HfCl4 adsorbed on a full inhibitor layer of butanethiol (bound by BuSH → C4H9S* + ½ H2; 5.6 per nm²), less one molecule per cell, on bare TiN(100) (1.78 nm² cell, gas at 10 Pa) was studied in transition-state theory on r²SCAN+rVV10 (remark: not checked against measurements; the reference layer relaxed to a lower form; with estimated vibrations), where its log10(equilibrium coverage) of the molecularly adsorbed species at 250 °C, as a fraction of sites and with reactions neglected equals -10.2.
Within HSE06//r²SCAN+rVV10, the reaction HCl(g) → HCl(surface, split or whole) on rearranged form of amorphous Al2O3 with OH, after adsorbing 1.8 HCl per nm² (1.11 nm² cell) (remark: not checked against measurements; a rebuilt layer, which a real surface needn't reach; one patch of a glass that a learned potential made) is found to have a cumulative average reaction energy up to this coverage, starting from zero of -1.18 eV and an average ΔE of reaction over the coverage range from 0.9 per nm² to the present coverage of -1.34 eV.
gaseous HfCl2(NCO) (name: dichloro(isocyanato)hafnium) was studied in ωB97M-V//ωB97X-D3(BJ) (remark: not checked against measurements), where its adiabatic EA equals 1.37 eV.
Within HSE06 hybrid DFT, a vacancy–S defect pair (V_O–S_O) in α-quartz silicon(IV) oxide (in the lowest-lying minimum on its diffusion path) (remark: a rival form or path lies close; not checked against measurements) is found to have a relaxation volume in charge state 0 of 7.5 Å³.
Within HISS, V_O near the Al2O3/GaN(0001) interface (a-Al2O3 on Ga-face GaN(0001), interface 1, 1.1 Å into the a-Al2O3, 2 Al + 1 Ga neighbours) (remark: one site in one model; includes a wider rearrangement of the stack; not converged with the cell's size; a lower structure may be missing; the same calculation in HSE06 missed its lab check) is found to have a U_eff = E(q+1) + E(q−1) − 2E(q) at q = +1 of 0.03 eV.
Vacancy-assisted Cu migration in tetragonal tungsten silicide (I4/mmm, tetragonal) (substituting for Si, as a complex with a vacant Si site) was studied in r2SCAN meta-GGA, where its q_Bader(Cu) at the transition state equals -0.04 e, its μ(Cu) at the transition state equals 0.0 μB, its transition-state relaxation volume equals 0.5 Å³, its closest Cu-Si contact in the saddle-point configuration equals 2.45 angstrom and its closest Cu-W contact in the saddle-point configuration equals 2.46 angstrom.
the aqueous half-reaction [Sn(C6H4O2)(OH)2(H2O)2] + 2 H⁺ + 2 e⁻ ⇌ [Sn(C6H4O2)(H2O)2] + 2 H2O (ligand, in any protonation state: catecholate) was studied in ωB97M-V/C-PCM//B3LYP-D4 with no outer waters (remark: the same calculation in ωB97M-V/SMD missed its lab check), where its E°_red (vs. SHE) equals 0.32 V.
Pca2_1 HfO2:Sn with 6.25% Sn on the cation sublattice and 3.12% uncompensated O vacancies on the O sublattice (zero pressure, single Hf30Sn2O62 SQS realization, uniform (no nucleation or domain walls) switching via Pbcm with through-plane O displacement past the cations) was studied in DFT-LDA (remark: the same calculation in r2SCAN+rVV10 missed its lab check; real films switch at far lower fields), where its E_c,int from the path's maximum slope, forward direction equals 18.0 MV/cm and its intrinsic switching field from the maximum slope of the energy path, backward equals 17.5 MV/cm.
The reaction Ga* + 3 F* + 2 Hdmae(g) → Ga vacancy + GaF(dmae)2(g) + 2 HF(g) (dmae = 2-dimethylaminoethoxide) at a top Ga atom (originally bonded to 3 F and 2 O) on fluorinated β-Ga2O3(010), θ(F) = 11.6 nm⁻² (periodic surface cell, 1.37 nm² in area) was studied in rev-vdW-DF2//r²SCAN+rVV10 (remark: r2SCAN+rVV10 missed its lab check on which materials etch; the surface is metastable, as it has a lower form), where its net reaction energy per atom removed equals 2.76 eV.
Within RPBE//rev-vdW-DF2, the decomposition of the PH adsorbate to H and P adatoms on silicon-terminated tetragonal MoSi2(112) (remark: the surface itself rearranges; the barrier may be too low, as DFT didn't follow the whole path) is found to have an activation energy from the adsorbed reactant of 0.18 eV.
The etch step (*Si)3Si• + CH3F(g) → (*Si)3SiF + CH3(g) (the dangling bond taking F from CH3F) on slab of Si(111) whose top-layer atoms are each capped with one H (simulation box with 1.15 nm² in-plane area) was studied in r²SCAN+rVV10 (remark: this method missed its lab check on barriers; semilocal DFT tends to lower or remove radicals' barriers), where its energy barrier from the adsorbed reactants to the transition state equals 0.73 eV, its E_TS (relative to separated reactants) equals 0.58 eV, its transition-state energy relative to the adsorbed products equals 1.72 eV and its overall activation energy (maximum energy rise from any state to any later state, desorption included) equals 0.73 eV.
the gas-phase dissociative electron attachment e⁻ + SnMe3(NC4H8) → SnMe3⁻ + NC4H8 (ligand: pyrrolidino) was studied in r²SCAN-D4//ωB97X-D3(BJ) (remark: not checked against measurements), where its thermodynamic threshold (T = 0 K) equals 0.87 eV.